Calculated properties

BaZrO₃ (R3̄), at the lattice parameters of SrZrO₃ by DFT (r2SCAN) -> average nearest-neighbour interatomic distance 2.145 Å, average Ba-site bond length (6 nearest neighbors) 2.622 Å
Ba₄PbO₅ (I4), at the lattice parameters of Sr₄PbO₅ by DFT (PBEsol) -> average nearest-neighbour interatomic distance 2.455 Å, average Ba-site bond length (6 nearest neighbors) 2.595 Å
Mg₂Hg₂S₃Se (R3̄m), at the lattice parameters of Mg₂Sn₂S₃Se by DFT (r2SCAN) -> average nearest-neighbour interatomic distance 2.767 Å, average Hg-site bond length (6 nearest neighbors) 2.876 Å
Pt4NiCu5 (P4/mmm), on the lattice of Pt4AuCu5 by DFT (PBEsol) -> average nearest-neighbour interatomic distance 2.618 Å, average Ni-site bond length (12 nearest neighbors) 2.581 Å
La₄Ni₆Au₂SiGe₇ (I4̄2m), +2% biaxial strain parallel to (001), zero out-of-plane strain by DFT (r2SCAN) -> average nearest-neighbour interatomic distance 2.613 Å, minimum distance from Au to its nearest neighbors 2.586 Å, largest Au–ligand distance in the first coordination shell 2.587 Å
VTe₂ (P6̄m2), at the lattice parameters of MoTe₂ by r2SCAN+rVV10 -> average nearest-neighbour interatomic distance 2.696 Å, average V-site bond length (6 nearest neighbors) 2.697 Å
FeMoO₄ (Cmcm), at the lattice parameters of CuMoO₄ by DFT (r2SCAN) -> average nearest-neighbour interatomic distance 1.819 Å, average Fe-site bond length (4 nearest neighbors) 2.051 Å
CsKNb₂O₆ (Amm2), at the lattice parameters of RbKNb₂O₆ by hybrid DFT (HSE06) -> average nearest-neighbour interatomic distance 2.057 Å, average Cs-site bond length (12 nearest neighbors) 2.917 Å